r2SCAN+rVV10 predicts that the (20-21) surface of HfTi3 (P6/mmm) has a work function of 4.11 eV.

r2SCAN predicts that NaCl-type ruthenium monohydride has a volume of 7.8 Å³/atom.

RPBE gives the (001) face of CN2Ti6 (C2/m, no. 12) an adsorption energy of N by RPBE of -2.33 eV.

r2SCAN gives the (11-1) face of P4RuSi4 (P1, no. 1) a surface energy of 1.37 J/m2.

r2SCAN predicts that Al2Pd5Y (I4/mmm, no. 139) has a density of 8.92 g/cm³, an energy above competing phases of -36 meV/atom, a cohesive energy of 4.93 eV/atom and a states at Fermi level of 0.24 per eV per atom.

r2SCAN predicts that the (111) face of CaHfIr2 (Fm-3m, no. 225) has a work function of 2.77 eV.

r2SCAN predicts that a dilute F impurity in C2NbZr (R-3m, no. 166) has a heat of solution of F on C's site of -3.27 eV, a heat of solution of F on C's site at saturation of 1.31 eV and a change of volume by one atom of F on C's site of 4.3 Å³.

the study of a defect (r2SCAN, against HSE06's band edges) gives a F interstitial defect (F(i)) in MgN4Ta2 (Cmcm, no. 63) a defect's formation energy in mid-gap, under the growth that favours it of 3.29 eV and an interstitial's formation energy in mid-gap, from its element of -1.54 eV.